Computed values

- a-SiO2 surface, OH coverage 4.1 nm⁻², reaction O-H* + O-B(OH)2* → (O)2B(OH)* + H2O (condensation; following O-H* + BCl3 → O-BCl2* + HCl and then O-BCl2* + H2O → O-BCl(OH)* + HCl and then O-BCl(OH)* + H2O → O-B(OH)2* + HCl; the grafted B is bonded to one O of the surface), cell cross-section 1.45 nm² parallel to the surface: HSE06-D3(BJ)//r2SCAN+rVV10 (remark: not checked against measurements; one patch of a glass that a learned potential made) barrier height 0.73 eV, activation energy of the reverse reaction starting from the adsorbed products 0.91 eV